First-principles data

DFT (r2SCAN) run on In2AgAuNi(11-20) surface [P3m1], 6.6 Å film finished: calculated band gap = 0.0 eV
optPBE-vdW run on AlZr3N [Cmcm], hafnium incorporated on the zirconium sublattice (Hf_Zr) (14-fold site), 1 in 18 finished: density of states within about 0.4 eV of the Fermi level = 0.625 states/eV per atom